According to r2SCAN, a (213̄1)-oriented rhombohedral Cu₁₅O₈ surface [R3̄m] has a surface energy of 0.81 J/m².
At the r2SCAN+rVV10 level, the (10-11) surface of Pt2MoP7F24 [R3m] shows a surface energy of 0.14 J/m².